Calculated properties

compound, space group, case, method, remark, result
single Ru adatom at a type-A step edge (square microfacet) of Ru(0001) with every third edge atom replaced by Si, -, -, transition-state theory on r2SCAN+rVV10 with PBEsol's prefactor, this method missed its lab check on barriers; functionals disagree on its spin; the slab's magnetism may be an artefact; the added element's arrangement is assumed, Γ_hop per path on the terrace at 25 °C 4800 s⁻¹; Γ_hop per path on the terrace at 100 °C 280000 s⁻¹; Γ_hop per path on the terrace at 250 °C 3e+07 s⁻¹; Γ_hop per path on the terrace at 400 °C 4e+08 s⁻¹
"HfO2(-111) (monoclinic, hydroxylated, 2.3 terminal OH nm⁻² + 2.3 bridging OH nm⁻²)", -, "O atom (in C11H19O2; bonded to C, and to Hf of the surface; accepting an H bond from O; one of 2 alike) of reacted 2,2,6,6-tetramethyl-3,5-heptanedione (enol) (split into C11H19O2 (on Hf) and H (on O)), adsorbed at an areal density of 0.57/nm²", HSE06 ΔSCF on r2SCAN+rVV10 geometries, "its lab check passed, but had no case like this; other products may be lower", "O 1s core-level binding energy (CLBE, from the surface's pre-adsorption vacuum level, aligned to one measured peak) 536.57 eV; binding energy offset of the oxygen 1s photoemission peak from the substrate's own peak 1.38 eV"
wurtzite AlN with Ca on 8.33% of the cation sites and Zr on 8.33% of the cation sites, -, "(0001) film at -3% biaxial strain, one quasi-random Al40Ca4Zr4N48 cell, uniform polarization reversal through the layered hexagonal structure", r²SCAN, not checked against measurements, "polarisation switching barrier 576.1 meV per formula unit; ΔE between final and initial polarization states, E_final − E_initial, with dopants kept on their original sites 18.8 meV per formula unit; half the switched polarization along c 138.0 μC cm⁻²"
amorphous GaZnO_x (Ga/Zn = 5/1), -, "O atom (bonded to 1 Ga and 2 Zn; 3.44 Å from the defect) at interstitial H (charge -1; as H on metal; nearest metals Ga at 1.7 Å, Ga at 1.8 Å, Ga at 2.8 Å, Ga at 3.0 Å and Ga at 3.6 Å)", r²SCAN, "not checked against measurements; a learned potential made the glass; usually not the lowest form at this charge; includes a lasting rearrangement of the glass; without the cell's charged background, about 0.2 eV higher per unit of positive charge; with the core hole its sign may differ", O 1s XPS binding energy shift (initial-state approximation) referenced to the mean of all O sites in the defect-free film -0.49 eV; initial-state chemical shift of the O 1s XPS binding energy from the same atom's defect-free value -0.07 eV
amorphous In-Ga oxide (In:Ga = 1:2), -, "O atom (bonded to 2 In and 1 Ga; 3.41 Å from the defect) at an O vacancy holding one H (charge +1; as H on metal; the missing O was bonded to 2 Ga; nearest metals Ga at 1.8 Å, Ga at 2.0 Å, Ga at 2.7 Å, In at 3.3 Å and In at 3.6 Å)", LAK on r2SCAN geometries, such values missed their lab check; a learned potential made the glass, oxygen-17 quadrupolar coupling C_Q 5.11 MHz
amorphous InZnO_x (In/Zn = 1/2), -, "O atom (bonded to 4 Zn; 3.85 Å from the defect) at two interstitial H from a split H2 (charge 0; as one H on metal and a hydroxyl; the metals nearest to either H are Zn at 1.6 Å, Zn at 2.4 Å, Zn at 2.4 Å, Zn at 2.5 Å and In at 2.6 Å)", r²SCAN, such values missed their lab check; a learned potential made the glass, oxygen-17 quadrupolar coupling C_Q -2.57 MHz; η (EFG) 0.86
molybdenum (Mo), "Im-3m, no. 229", "interstitial-substitutional N-P pair (P on the Mo site), 108-site cell, d_pair = 3.52 Å, 2 host neighbors in common, CN(N–Mo) = 6", PBEsol on rescaled r2SCAN geometries, "not checked against measurements; the interaction reaches far, so further shells and periodic images may matter", Eb (positive if bound) 0.130 eV
substitutional La on the Mo site in freestanding 2H-MoTe2 monolayer, -, -, HSE06, not checked against measurements, formation energy when neutral (from double-hcp La and bcc Mo) 0.02 eV
amorphous In-Ga-Zn-O (In:Ga:Zn = 2:1:3), -, "O atom (bonded to 1 Ga and 2 Zn; to 1 Ga and 3 Zn without the defect; 1.62 Å from the defect) at interstitial H (charge -1; as a hydroxyl; nearest metals Zn at 2.4 Å, Ga at 2.5 Å, Ga at 2.5 Å, Ga at 2.6 Å and Zn at 3.3 Å)", HSE06 on r2SCAN geometries, "such values missed their lab check; a learned potential made the glass; metals trap two of the electrons, and in HSE06 such forms are almost never as stable as charge +1; includes a lasting rearrangement of the glass", oxygen-17 quadrupolar coupling C_Q -3.84 MHz
amorphous SiBCN with 8 at.% H (Si28B24N54C8H10 model), -, "reaction Si-C + CH3OH → Si-OCH3 + H-C of one molecule with one Si-C bond, one site picked for a low-lying TS, d(Si–C) = 1.93 Å, attacked Si bound to 3 N + 1 C, leaving C to 2 B + 2 Si, ∠Si–C–X = 95°, 112°, 129°", r2SCAN+rVV10, this method missed its lab check on reaction energies; the glass is a bond-switching model; other bonds change too; this glass's gap and easiest reactions may be those of defects, "energy of reaction from the separated gas molecule and glass, negative when energetically favored -0.41 eV"
beta-gallia, -, "pair made of Mg on the Ga site and a native Ga interstitial, charge +1, spin 1/2, on the Ga site with 6 O at a mean 2.00 Å, about C1 symmetry, nucleus: O with 4 Ga at 1.91 to 2.19 Å, 2.92 Å from the atom with the most spin", DD-PBE0 on HSE06 geometries, this charge is never the stable one, ¹⁷O isotropic hyperfine coupling constant -78.1 MHz; anisotropic ¹⁷O hyperfine coupling constant b (A∥ = a + 2b) -9.76 MHz; ¹⁷O nuclear quadrupole coupling e²Qq/h -2.81 MHz; net spin within the atom's Voronoi cell 0.068 electrons
amorphous Ga-Zn oxide (Ga:Zn = 1:5), -, "Zn atom (bonded to 4 O at 1.99 to 2.05 Å), defect-free, quenched sample 7", r²SCAN, such values missed their lab check; a learned potential made the glass, C_Q (e²qQ/h) of ⁶⁷Zn 29.7 MHz; η (EFG) 0.49
ligand-exchange reaction PtCl2(CO)2 + Al(N(CH3)2)3 → Pt(N(CH3)2)Cl(CO)2 + Al(N(CH3)2)2Cl in the gas phase, -, -, ωB97X-D3(BJ), -, "length of the new platinum–nitrogen bond in the first reaction product 2.02 Å; Mayer's bond order for the new platinum-nitrogen bond in the first-listed product 0.70; q_Pt (Hirshfeld, product 1) 0.35 e; length of the new aluminum–chlorine bond in the second reaction product 2.10 Å; Al–Cl Mayer bond order in the second product (new bond) 1.13; Hirshfeld charge at the Al center of the second product 0.57 e"
α-cristobalite SiO2(101) with 4.9 single silanols per nm², -, "reaction Ni(CO)4 → Ni(CO)3* + CO (neutral ligand's displacement), 1.63 nm² cell", transition-state theory on rev-vdW-DF2//r2SCAN+rVV10, not checked against measurements, "lg(r/s⁻¹) per free surface site, gas → TS, 1 Torr, 100 °C -8.9; lg(r/s⁻¹) per free surface site, gas → TS, 1 Torr, 200 °C -6.4; lg(r/s⁻¹) per free surface site, gas → TS, 1 Torr, 300 °C -4.8; lg(r/s⁻¹) per free surface site, gas → TS, 1 Torr, 400 °C -3.6; log10 of the rate constant in s⁻¹ from the adsorbed state at 100 °C -1.7; log10 of the rate constant in s⁻¹ from the adsorbed state at 200 °C 1.6"
low-density non-crystalline InGaZnO4 (mass density 5.53 g/cm³), -, "In atom (neighbours O at 2.09, 2.13, 2.16, 2.23, 2.26 and 2.51 Å; nearest metal Ga at 3.12 Å; 3.73 Å from the defect) at an O vacancy holding one H (charge 0; as H on metal; the missing O was bonded to 1 In, 1 Ga and 1 Zn; nearest metals Ga at 1.7 Å, Zn at 2.2 Å, In at 2.6 Å, Zn at 3.1 Å and Zn at 3.5 Å)", HSE06 on r2SCAN geometries, a learned potential made the glass; this form is never the stable one in HSE06, s-orbital spin population in the atom's PAW sphere 0.002 electrons; p-projected spin density integrated over the atomic PAW sphere 0.000 electrons; d spin density integrated over the atom's PAW sphere 0.000 electrons
the reaction AlCl3* → AlCl2* + Cl* on Al/Ni-terminated NiAl(110) precovered with 3.2 CH2CHCH2 per nm², -, 0.94 nm² cell, rev-vdW-DF2, the surface itself rearranges, d(Al–Cl) at the transition state for the bond being cleaved 3.06 Å; modulus of the imaginary harmonic frequency of the transition structure on a rigid slab 86 1/cm; net atomic Bader charges summed over the adsorbate in the transition state -0.17 e; ZPE difference between transition state and initial state -0.01 eV
GaAl3P4, P-43m, "Sn on P's site, an ordered alloy", HSE06, not checked against measurements, minimum stable charge q_min -1 e
amorphous In-Ga-Zn-O (In:Ga:Zn = 1:4:1), -, "O atom (neighbours Ga at 1.92 Å (which has 4 O), Zn at 1.95 Å (4 O), Ga at 2.00 Å (5 O), Ga at 2.01 Å (4 O); 2.87 Å from the defect) at an O vacancy (charge 0; the missing O was bonded to 2 Ga; nearest metals Ga at 1.7 Å, Ga at 1.7 Å, Zn at 2.7 Å, Ga at 2.9 Å and Zn at 3.1 Å), 1 eV broadening, energies calibrated against the measured ZnO peak", LAK with a full core hole on r2SCAN geometries, not checked against measurements; a learned potential made the glass, "maximum cross-section σ_max of the 1st of 2 O K-edge absorption peaks 1.15 Mb; O K-edge XANES peak height (absolute cross section, 2nd of 2 peaks) 0.80 Mb"
the gas-phase oxidative addition Cu(acac) + CH3OH → CuH(CH3O)(acac), -, acac: acetylacetonate, r2SCAN-D4//ωB97X-D3(BJ), "the same calculation in ωB97M-V missed its lab check on transition metals' reaction enthalpies; a species has a lower, rearranged form", reaction enthalpy ΔHr (298 K) 19.6 kJ/mol
clean GaAs(001)-β2(2×4), -, "neutral O atom on As's site, 2.55 nm² cell", HSE06-D3(BJ)//r2SCAN+rVV10, r2SCAN+rVV10 missed its lab check; includes a rearrangement of the surface; the dopant has lost some of that site's bonds, "segregation energy L7 → L1 (negative = favourable) -0.70 eV; segregation energy from the seventh atomic layer to the third atomic layer (a fourfold site) (negative if favourable) -0.61 eV; segregation energy from the seventh atomic layer to the third atomic layer (a threefold site next to one anion) (negative if favourable) -1.44 eV; ΔE_seg from atomic layer 7 to atomic layer 5 (top layer = 1), negative if favourable -0.33 eV"
(100)-oriented silicon with 10.2 × 10¹⁴ chlorine atoms/cm² added to its bare p(2×2) asymmetric-dimer surface, -, "one impact of a neutral 15 eV Ar atom, normal incidence, aimed 0.1 Å from the highest Si atom, on a line passing 1.85 Å from an Cl 1.0 Å above the top and 0.10 Å from an Si at the top, slab at 0 K, at the moment of greatest force on the projectile", r²SCAN, "not checked against measurements; one trajectory, not a mean", system potential energy measured from that of the unperturbed target and the free projectile 9.31 eV
net deposition reaction TaI5 (g) + 3 Al(CH3)3 (g) -> Al3Ta (s) + 2 C2H6 (g) + 5 CH3I (g), -, -, ωB97M(2) with measured sublimation enthalpies and rev-vdW-DF2's formation energy of the solid, the same calculation in ωB97M-V missed its lab check, ΔrH(298 K) 1.69 eV
interstitial O near the interface of orthorhombic Hf0.5Zr0.5O2(100) on amorphous Al2O3, -, "4.4 Å into the amorphous Al2O3 from interface 1, bonded to 3 Al at charge 0, bonded to 3 Al at charge -2", HISS, one site in one model; the defect moves or rebonds away from this site; not converged with the cell's size; a charge may be bound only by the small cell; its depth differs with its charge; the same calculation in HSE06 missed its lab check, "effective correlation energy U (negative for negative-U behavior), charge state -1 -1.18 eV"
wurtzite beryllia, -, "diffusion of interstitial Ga, path: the lowest for long-range travel within one plane, charge +3", HSE06, not checked against measurements, "lowest eigenvalue of the saddle-point elastic dipole tensor relative to the orientation-averaged ground state (positive for lattice expansion) -0.1 eV; intermediate principal component of the activation elastic dipole, saddle point minus orientation-averaged ground state (positive if it expands the crystal) 3.4 eV; largest principal value of the saddle-point elastic dipole tensor relative to the orientationally averaged ground-state dipole tensor (positive for lattice expansion) 6.5 eV"